Simulation summary

compound  symmetry  system  theory  remark  result
niobium trialuminide  I4/mmm, no. 139  palladium diffusion via vacancies, Al-site substitutional–vacancy pair, vacancy also on the Al site  optB86b-vdW on r2SCAN geometries  not checked against measurements; activation energies built on it missed their lab check  activation energy for migration within the (001) plane 1.87 eV; upper-bound activation energy for migration in three dimensions 1.90 eV; energy of the highest solute–vacancy exchange transition state above the lowest-energy solute–vacancy pair 1.87 eV
reaction Sc(MeCp)* + H* → Sc* + MeCpH* on Sc/Si-terminated ScSi(010) (axes c < a < b)  -  MeCpH: 1-methylcyclopentadiene  harmonic transition-state theory on RPBE//rev-vdW-DF2  the saddle is only one stage's, and another may be higher; a lower path, on which other bonds change too, may exist; DFT didn't follow the whole path  base-10 logarithm of the per-site forward rate constant in s⁻¹ at 200 °C and unit coverages -15.7; base-10 logarithm of the per-site forward rate constant in s⁻¹ at 300 °C and unit coverages -10.7; base-10 logarithm of the per-site forward rate constant in s⁻¹ at 400 °C and unit coverages -7.2; log10 of the site-normalized backward rate constant in s⁻¹ at unit coverages, 300 °C 8.2
(101) surface of α-cristobalite SiO2 with 4.9 Q³ silanols per nm²  -  reaction B-O-H* + GaMe3 → B-O-GaMe2* + CH4 (next cycle's ligand exchange; following O-H* + BCl3 → O-BCl2* + HCl and then O-BCl2* + H2O → O-BCl(OH)* + HCl and then O-BCl(OH)* + H2O → O-B(OH)2* + HCl; the grafted B is bonded to one O of the surface), 1.63 nm² supercell  r2SCAN+rVV10  charges from the smooth valence density  net Bader charge of the reacting O at the TS -1.46 e; net Bader charge of the reacting H at the TS 0.41 e; net Bader charge of the reacting Ga at the TS 1.40 e; net Bader charge of the reacting C at the TS -0.41 e
hydrogen-passivated Ge(100)-2×1 surface with one hydrogen atom on each dimer atom  -  etch step (*Ge)2GeF2 + HF(g) + HF(g) → (*Ge)GeF3 + *GeH + HF(g) (HF breaking the Ge-Ge back bond, with a second HF as the proton's relay; once the site has reacted with 1 HF), 1.28 nm² surface cell  HSE06-D3(BJ)//r2SCAN+rVV10 with a ωB97M-V cluster correction  not checked against measurements  E_coads (both molecules before reaction, negative when bound) -0.84 eV; net energy change from isolated reactants to isolated products -0.09 eV; energy of the adsorbed products relative to the separated reactants -0.33 eV; desorption energy of the gas-phase product 0.23 eV
OH/H-terminated Si(100)-(2×1) (one of each per dimer, all OH on the same side of the dimer row)  -  C atom (in C3HCoNO4; bonded to O and Co; one of 3 alike) of reacted Co(CO)3(NO) (turned into C3HCoNO4 (with H from the slab, on Si)), adsorbed at an areal density of 0.85/nm²  PBEsol ΔSCF on r2SCAN+rVV10 geometries  not checked against measurements; the surface is metastable, as it has a lower form; other products may be lower; less sure, as electrons probably drifted into a level that the hole pulls down  C 1s binding energy shift relative to C bonded to O and Co in gas-phase Co(CO)3(NO) -2.52 eV
amorphous In-Ga-Zn oxide (In:Ga:Zn = 1:4:1)  -  Ga atom (bonded to 5 O at 1.86 to 2.09 Å), defect-free, quenched sample 6  HSE06 on r2SCAN geometries  such values missed their lab check; a learned potential made the glass  NQCC C_Q for Ga-71 20.8 MHz
normal spinel magnesium aluminate  -  Zr_Mg, at the chemical-potential limit giving the lowest formation energy, Δμ(Zr) = -0.87 eV, Δμ(Mg) = -1.05 eV (elemental references)  r2SCAN with HSE06 band edges  not checked against measurements  E_form at the VBM (q = +2) -7.20 eV; E_form at the VBM (q = +1) -1.85 eV; E_form at the VBM (q = 0) 4.68 eV; defect formation energy with EF halfway between the VBM and CBM -0.02 eV
amorphous SiBCN with 8 at.% H (Si28B24N54C8H10 model)  -  reaction Si-N + HBr → Si-Br + H-N of one molecule with one Si-N bond, at one 1.77 Å bond picked for a low transition state and for a low product, with the attacked Si bonded to 3 N and 1 C, and the leaving N to 1 H, 1 B and 1 Si at angles of 108° and 146° to the bond  r2SCAN on r2SCAN+rVV10 geometries  the same calculation in r2SCAN+rVV10 missed its lab check on reaction energies; the glass is a bond-switching model; other bonds change too; this glass's gap and easiest reactions may be those of defects; the molecule splits at another bond first  reaction energy relative to the gas-phase molecule and the pristine glass (negative = exothermic) -0.93 eV
Ga on Si's site near the interface of Si3N4 on the polar faces of Al0.25Ga0.75N  -  1.9 Å into the amorphous Si3N4 from interface 1, the metal face, (0001), of Al0.25Ga0.75N against Si3N4, at a site bonded to 4 N  HISS  one site in one model; a metastable level in HSE06; includes a wider rearrangement of the stack; involves a charge at which the stack's own anions bond to each other; the defect moves or rebonds away from this site; the same calculation in HSE06 missed its lab check  thermodynamic charge transition level ε(+1/0) referenced to the Al0.25Ga0.75N valence band maximum 2.55 eV
CuAl2  I4/mcm  randomly placed interstitial B atoms, 2.9 per 100 lattice sites  GGA-PBEsol  the interstitials may not be on their most stable site  mass per unit volume 4.47 g/cm³; (V − V_perfect)/V_perfect at equal number of lattice sites (uncertainty ≥ 0.5 pp) 1.5 %
a free-standing (101) film of 5 cation layers cut from tetragonal (P42/nmc) Hf0.5Zr0.5O2  -  indexed on a 3.6 × 3.6 × 5.2 Å cell, Hf and Zr in alternate planes, with 4 HF taken up on each face per 45 Å² cell  LDA on r2SCAN+rVV10 geometries  not checked against measurements; the bare film is only metastable; it may have no barrier to the lower form; only metastable  mean HF uptake energy per molecule, relative to the adsorbate-free film (negative if downhill) -1.811 eV
Ru2Si  Pnma, no. 62  freestanding 0.58-nm-diameter nanowire oriented along the [001] direction, modeled as a periodic Ru10Si5 cell of 15 atoms  RPBE on rescaled r2SCAN geometries  this method missed its lab check on elements' work functions; partly reconstructed from the ideal cut  electron work function 4.42 eV
carbon  Fd-3m, no. 227  (O_C + N_C) complex, charge -1, Cs symmetry, atom: the defect's N, with 3 C as neighbours  HSE06 at r2SCAN's lattice  -  largest wavenumber from the one-atom partial Hessian (rest of the lattice frozen) 1045 1/cm
alpha-aluminum oxide  -  (Zr_Al + F_O) complex, most favourable atomic arrangement for each defect charge  HSE06 hybrid DFT  the supercell may bias an open shell's anisotropy; not checked against measurements  change in defect formation energy at -1.5% volumetric strain under hydrostatic deformation, charge state +1, Fermi level at the VBM 326 meV; change in defect formation energy at +1.5% volumetric strain under hydrostatic deformation, charge state +1, Fermi level at the VBM -319 meV; ΔE_form (-2% biaxial strain, (001) plane, q = +1, EF at VBM) 708 meV; ΔE_form (+2% biaxial strain, (001) plane, q = +1, EF at VBM) -535 meV; strain-induced shift in formation energy for the lowest-energy defect orientation, uniaxial stress along [100], -1% strain, q = +1, EF = E_VBM 98 meV; strain-induced shift in formation energy for the lowest-energy defect orientation, uniaxial stress along [100], +1% strain, q = +1, EF = E_VBM -121 meV
gas-phase reaction GeCl4 + HN(CH3)2 → GeCl3N(CH3)2 + HCl  -  -  ωB97X-D3(BJ)  -  distance between the Ge and Cl atoms of the reacting bond in the first reactant 2.11 Å; Mayer bond order (MBO) of the reactive Ge–Cl bond in the first reactant 1.12; first reactant's Hirshfeld charge on germanium 0.42 e; H–N bond length (reacting bond, second reactant) 1.01 Å; MBO(H–N) for the reacting bond in the second reactant 0.98
amorphous mixed oxide of indium, gallium and zinc in the atomic proportions 2:1:2  -  14 O atoms (those within 4 Å of the defect) at an O vacancy (charge +2; the missing O was bonded to 1 In, 1 Ga and 1 Zn; nearest metals Ga at 1.9 Å, Zn at 2.0 Å, In at 2.6 Å, Ga at 3.3 Å and Ga at 3.3 Å)  r2SCAN meta-GGA  not checked against measurements; a learned potential made the glass; includes a lasting rearrangement of the glass; without the cell's charged background, about 0.2 eV higher per unit of positive charge  site-averaged initial-state O 1s CLBE shift relative to the same sites without the defect 0.15 eV
amorphous mixed oxide of indium, gallium and zinc in the atomic proportions 1:2:1  -  O atom (neighbours Ga at 1.82 Å (which has 4 O), Zn at 1.97 Å (4 O), In at 2.05 Å (5 O)), no defects, quench #6, broadening = 1 eV, energy calibrated to expt. ZnO peak  r2SCAN with half a core hole  such values missed their lab check; a learned potential made the glass  E_onset (O K-edge, σ = 0.25 Mb) 531.67 eV; centroid energy of the O K-edge absorption spectrum between 528 and 548 eV 538.87 eV; location of the 1st of 2 maxima in the O K-edge absorption cross-section 534.8 eV; O K-edge NEXAFS peak energy (2nd peak out of 2) 540.3 eV
interstitial O near the Al2SiO5/GaN(0001) interface  -  1.3 Å from interface 2 into the amorphous Al2SiO5, N-polar (000-1) GaN/Al2SiO5, 2 Al + 1 Si neighbours in charge state +2, 3 Al in charge state -2  HSE06 hybrid DFT  one site in one model; its depth differs with its charge  net magnetic moment (spin only) in charge state -2 0.00 Bohr magnetons; minimum bond length at the O atom (O–Al bond), charge state -2 1.794 Å; net atomic charge on the O atom from IAO population analysis, charge state -2 -0.91 e
rhombohedral BaTiO3  R3m  interstitial Li, with the pure elements as reservoirs  r2SCAN with HSE06 band edges  a lower state may be missing; not checked against measurements  defect formation energy with EF halfway between the VBM and CBM -0.57 eV; equilibrium charge state for a mid-gap Fermi level 1 e
dangling bond on a silicon atom with two nitrogen and one oxygen nearest neighbors, in the vicinity of the Si2N2O/Si(001) interface  -  3.4 Å into the amorphous Si2N2O from interface 2, total charge 0, reaction: Si• + H2 → Si-H + H  LC-ωPBE  one path at one site in one model; an end point may not be fully relaxed; not checked against measurements  ΔE of reaction, isolated reactants to isolated products 0.77 eV
a-Ga-Zn-O (cation ratio Ga:Zn = 2:1)  -  Ga atom (bonded to 4 O; 3.20 Å from the defect) at an O vacancy holding two H (charge 0; as two H on metals; the missing O was bonded to 2 Ga and 2 Zn; nearest metals Zn at 1.7 Å, Ga at 2.0 Å, Ga at 2.2 Å, Zn at 2.4 Å and Zn at 3.5 Å)  r2SCAN meta-GGA  not checked against measurements; a learned potential made the glass; with the core hole its sign may differ  Ga 1s binding energy shift in the initial-state approximation, relative to the Ga mean in the pristine film -0.20 eV; initial-state Ga 1s core-level binding energy shift relative to the same atom in the defect-free structure 0.04 eV
a-Ga-Zn-O (cation ratio Ga:Zn = 1:1)  -  Ga atom (bonded to 4 O; 3.54 Å from the defect) at an O vacancy holding one H (charge -1; as H on metal; the missing O was bonded to 2 Ga and 1 Zn; nearest metals Ga at 1.9 Å, Zn at 2.1 Å, Ga at 2.6 Å, Zn at 3.0 Å and Zn at 3.1 Å)  r2SCAN meta-GGA  such values missed their lab check; a learned potential made the glass; metals trap two of the electrons; the sign means little, as η is near 1  NQCC C_Q for Ga-71 -12.4 MHz; asymmetry ηQ of the quadrupole coupling tensor 0.98
first-order saddle point on the gas-phase ligand-exchange pathway from Ta(CH3)3Cl2 + GeH4 to TaH(CH3)2Cl2 + GeH3CH3  -  via the spin-singlet route  ωB97X-D3(BJ)  -  r_Ge–C (forming bond) 2.28 Å; Mayer bond order of the forming Ge-C bond 0.50
first intermediate in the aqueous cleavage of the Si-O bond of Si(OH)F2-OSi(OH)3 (a cluster model of SiO2) by two HF  -  3 further explicit waters, etchant at 1 mol/L, its parts already together, associative path; at this point: adduct  B3LYP-D4/C-PCM  -  Si–O distance to the leaving group 1.656 Å